Simulation summary

Q: What does DFT-PBEsol give for Cs3KAuI2Cl (space group Pm) (on the lattice of Cs3RbAuI2Cl) (remark: without LO-TO splitting)?
A: The top optical phonon is 108 cm-1.

Task: estimate the DFT-PBEsol result for C4SiTiW2 (space group No. 156).
Answer: volume 12.1 Å³/atom

Task: estimate the DFT-PBEsol result for LiSnTi2 (space group No. 65).
Answer: volume 16.7 Å³/atom

Task: estimate the PET-OMat-S (machine-learned potential) result for Cu4GaSc (space group No. 216).
Answer: energy of formation -0.26 eV/atom